compound, space group, case, functional, remark, result
1T-TiSSe, P3m1, -, r2SCAN meta-GGA, -, density of states within about 0.2 eV of the Fermi level 0.169 states/eV per atom; mean Fermi velocity 2.829 10⁵ m/s
monoclinic Ti₂PtPdSi₄ (titanium platinum palladium silicide), "Pm, No. 6", -3.6% isotropic strain within the (100) plane, WC, -, "density of states within about 0.2 eV of the Fermi level 0.433 states/eV per atom; energy relative to the unstrained cell 20.28 meV/atom; mean in-plane stress, positive in tension -4.953 GPa"
cubic intermetallic LiZnAuSn, "F-43m, No. 216", at 4.5 GPa, WC, -, density of states within about 0.2 eV of the Fermi level 0.226 states/eV per atom; mean Fermi velocity 10.74 10⁵ m/s
trigonal NbMoS₂Se₂, "P3m1, No. 156", -1.6% isotropic strain within the (0001) plane, DFT (PBEsol), -, density of states within about 0.2 eV of the Fermi level 0.459 states/eV per atom
corundum V₂O₃, "R-3c, No. 167", -, rSCAN, doubtful, density of states within about 0.2 eV of the Fermi level 0.504 states/eV per atom; spin polarisation near the Fermi level 36.74 %
monoclinic TaMoSe₄ (tantalum molybdenum selenide), "Cm, No. 8", -2% isotropic strain within the (100) plane, PBE+D3(BJ), -, "density of states within about 0.2 eV of the Fermi level 0.568 states/eV per atom; energy relative to the unstrained cell 11.55 meV/atom; mean in-plane stress, positive in tension -4.540 GPa"
orthorhombic intermetallic FeCoNi, "Amm2, No. 38", -, DFT (PBEsol), -, density of states within about 0.2 eV of the Fermi level 0.933 states/eV per atom; spin polarisation near the Fermi level -54.79 %; largest spin moment on one atom 2.382 μB
TiSnTe4, P2/m, -2% uniaxial strain along [010], LDA (VWN), -, density of states within about 0.2 eV of the Fermi level 0.578 states/eV per atom
monoclinic ordered Si₂.₅Ge₀.₅C₂, "Cm, No. 8", +1.6% isotropic strain within the (001) plane, DFT (PBEsol), -, "density of states within about 0.2 eV of the Fermi level 0.096 states/eV per atom; mean in-plane stress, positive in tension 5.175 GPa"
orthorhombic GaAlNP, "Pmm2, No. 25", -, PBE+D3(BJ), doubtful, density of states within about 0.2 eV of the Fermi level 0.034 states/eV per atom
tetragonal VZrC₂ (vanadium zirconium carbide), "P4/mmm, No. 123", -, r2SCAN meta-GGA, -, density of states within about 0.2 eV of the Fermi level 0.473 states/eV per atom; mean Fermi velocity 4.152 10⁵ m/s
GaBBi2, P3m1, -, r2SCAN meta-GGA, -, density of states within about 0.2 eV of the Fermi level 0.191 states/eV per atom; mean Fermi velocity 4.254 10⁵ m/s
Ta2WMo2, I4mm, -, DFT (PBEsol), -, density of states within about 0.2 eV of the Fermi level 0.501 states/eV per atom
orthorhombic TaVWN₃ (tantalum vanadium tungsten nitride), "Amm2, No. 38", -1.2% [001] uniaxial strain, r2SCAN meta-GGA, -, "density of states within about 0.2 eV of the Fermi level 0.405 states/eV per atom; energy relative to the unstrained cell 2.667 meV/atom; uniaxial stress, positive in tension -7.129 GPa"
GdCo5, P6/mmm, "-4.5% uniaxial strain along [0001], other dimensions held", DFT (PBE), -, "density of states within about 0.2 eV of the Fermi level 1.671 states/eV per atom; spin polarisation near the Fermi level -74.44 %; largest spin moment on one atom 6.639 μB; energy relative to the unstrained cell 24.87 meV/atom; uniaxial stress, positive in tension -13.21 GPa"
NaTiO2, R3m, -, DFT-LDA, -, density of states within about 0.2 eV of the Fermi level 0.481 states/eV per atom; mean Fermi velocity 3.227 10⁵ m/s
hexagonal TaWTe₄ (tantalum tungsten telluride), "P-6m2, No. 187", under +0.75% shear between [1-100] and [0001], DFT-LDA, -, density of states within about 0.2 eV of the Fermi level 0.532 states/eV per atom
A15 Ti₃Ir, -, -3% isotropic strain within the (111) plane, LAK, -, "density of states within about 0.2 eV of the Fermi level 1.117 states/eV per atom; energy relative to the unstrained cell 11.68 meV/atom; mean in-plane stress, positive in tension -6.735 GPa"
α-Mg, -, -, DFT (PBE), -, density of states within about 0.2 eV of the Fermi level 0.407 states/eV per atom; mean Fermi velocity 10.15 10⁵ m/s
MoReSe4, -, sheet, revPBE, -, density of states within about 0.2 eV of the Fermi level 0.422 states/eV per atom
trigonal Ge₂Ga₂Te₅, "P-3m1, No. 164", +2.4% isotropic strain within the (0001) plane, r2SCAN+rVV10, "doubtful: the k-mesh, or the interpolation on it, may be too coarse", density of states within about 0.2 eV of the Fermi level 0.305 states/eV per atom
tetragonal LaCu₂Si₂ (lanthanum copper silicide), "I4/mmm, No. 139", -, r2SCAN meta-GGA, -, density of states within about 0.2 eV of the Fermi level 0.273 states/eV per atom
Ti2TaPd3Si3, Amm2, +3% shear strain between [010] and [100], DFT-LDA, -, density of states within about 0.2 eV of the Fermi level 0.502 states/eV per atom
In4N3As, Pmm2, -, r2SCAN meta-GGA, -, density of states within about 0.2 eV of the Fermi level 0.083 states/eV per atom